Calculated properties

| crystal | space group | functional | calculated E_g^dir [eV] | calculated fundamental gap including spin–orbit effects [eV] | calculated smallest direct gap including spin–orbit coupling (SOC) [eV] |
|---|---|---|---|---|---|
| RbAuGeS3 | C2/m | HSE06 | 2.68 | 2.41 | 2.65 |
| MgN4W2Zn | No. 164 | HSE06 | 2.59 | 1.37 | 2.55 |